Calculated properties

Compound  System  Functional  Remark  Vacancy-mediated migration barrier into an adjacent Ru vacancy [eV]
amorphous Ru70Ta30 with one Ru atom replaced by La  mean over sites  PBEsol on r2SCAN geometries  not checked against measurements; a learned potential made the glass; only 1 site gave a value; sites were chosen for an easy hop of the host's atom  0.06
amorphous Ru46W28N26 with one Ru atom replaced by W  mean over sites  PBEsol on r2SCAN geometries  not checked against measurements; a learned potential made the glass; only 2 sites gave a value; sites were chosen for an easy hop of the host's atom  0.98